Computed values

r2SCAN+rVV10 predicts that the reaction GeH2* → GeH* + H* (decomposition of an adsorbed fragment; the group's H moves to a surface Ge atom that is two bonds from its site) bridging the two atoms of one dimer (Ge and Ge) on otherwise clean Si(001)-(2×1) with a Ge top layer (2.36 nm² surface cell) has a R(H-Ge) in the transition-state geometry, new bond of 1.77 Å, a TS bond length of the Ge–H bond that is cleaved of 1.99 Å and a lower bound on the imaginary vibrational wavenumber of the transition state of 809 1/cm.